Formula  Space group  Method  Result
tetragonal Mg4Au3Ga  No. 123  r2SCAN meta-GGA  nearest-neighbour Mg–Au distance 2.80 Å; nearest-neighbour Mg–Ga distance 2.91 Å
rhombohedral ZrCu4ZnAl2  No. 166  r2SCAN meta-GGA  reflectance at 450 nm 50 %; reflectance at 550 nm 53 %; reflectance at 633 nm 54 %; reflectance at 650 nm 55 %
tetragonal Y3AgIn2  No. 123  r2SCAN meta-GGA  imaginary part of the interband dielectric function at 3 eV 10; imaginary part of the interband dielectric function at 5 eV 5.3
hexagonal Mn4ZnC2P  No. 187  r2SCAN meta-GGA  reflectance at 450 nm 48 %; reflectance at 550 nm 53 %; reflectance at 633 nm 56 %; reflectance at 650 nm 56 %
AlSbSe4  C2/m  r2SCAN+rVV10  Vzz(Al) 0.19 ×10²¹ V/m²; quadrupole asymmetry parameter for aluminum 0.79; magnitude of CQ(Al) 0.661 MHz; highest Al NQR frequency 0.181 MHz; Vzz(Sb) -5.39 ×10²¹ V/m²; quadrupole asymmetry parameter for antimony 0.26
monoclinic Ta2VS6  No. 8  r2SCAN+rVV10  average electron effective mass 4.90 m0
rhombohedral MnTi3Se6  No. 148  r2SCAN meta-GGA  elastic stiffness C15 4.1 GPa
triclinic C8H6ClN3O  No. 2  r2SCAN+rVV10  average electron effective mass 3.90 m0